First-principles data

| Formula | Symmetry | Case | Theory | Remark | Result |
|---|---|---|---|---|---|
| Cd2Hg2S3Se | Pm | I substituting for Se, 1 in 4 | PET-OMat-S (machine-learned potential) | - | substitutional energy -0.05 eV |
| HfNbS$_{2}$Te$_{2}$ | P2/m, no. 10 | sheet, 1 layer | r2SCAN-L | - | density of electronic states g(E) within roughly 0.2 eV on either side of the Fermi level 0.601 states/eV per atom |
| nickel indium antimonide Ni$_{6}$InSb | P4/mmm, no. 123 | neutral Sb-on-Ni antisite (next to 8 Ni and 4 Sb), 32-atom cell | HSE06 hybrid DFT | doubtful: the average over energy may be far from the value at the Fermi level itself, and can even change the other way | density of electronic states g(E) within roughly 0.4 eV on either side of the Fermi level 0.381 states/eV per atom |
| Ti-Pd-Zn-Al compound TiPdZnAl | F$\bar{4}$3m, no. 216 | (1 1 0)-oriented surface, 6.5 Å film | r2SCAN meta-GGA | - | γ$_{surf}$ 1.49 J/m^2 |
| Nb-Ir-In compound NbIrIn | P$\bar{6}$2m, no. 189 | (10$\bar{1}$0)-oriented surface, 13.3 Å film | HSE06 hybrid DFT | doubtful: it includes the strain energy of another functional's geometry | γ$_{surf}$ 2.16 J/m^2 |
| V3Ru3Ga2 | R3m | (11-20) surface, 6.3 Å film | r2SCAN meta-GGA | - | γ$_{surf}$ 2.41 J/m^2 |
| Ti2SiMoC4 | P3m1 | neutral Mo vacancy (site 1 of 2), 48-atom cell | HSE06 hybrid DFT | - | density of electronic states g(E) within roughly 0.4 eV on either side of the Fermi level 0.237 states/eV per atom |
| IrRh2Zn | I4/mmm | (100) surface, 5.7 Å film | optPBE-vdW | - | calculated band gap 0.00 eV |